{"compound": "rhombohedral InSe", "method": "HSE06+D3(BJ)", "calculated band gap [eV]": 1.15, "measured": "band gap = 1.25 eV (γ, single crystal, 298 K, PL peak energy, exfoliated multilayer flake about 20 nm thick, photoluminescence)"}
{"compound": "Al2ZrN2", "space_group": "C2/m", "method": "LDA", "density of states within about 0.4 eV of the Fermi level [states/eV per atom]": 0.236}